Computed values

compound; functional; d_reactant(Ga-C), leaving ligand [angstrom]; Wiberg-Mayer bond order to the leaving group (total); compliance-based force constant of the bond that breaks [N/m]; q_Bader(leaving ligand) in the reactant [e]; electronic dissociation energy to frozen fragments [kJ/mol]
gas-phase reaction GaMeCl2 → GaCl2 + Me; PBE0-D3(BJ); 1.930; 0.90; 253; -0.30; 351
the gas-phase reaction GaMe2(CF3) → GaMe2 + CF3; PBE0-D3(BJ); 2.037; 0.75; 191; -0.57; 343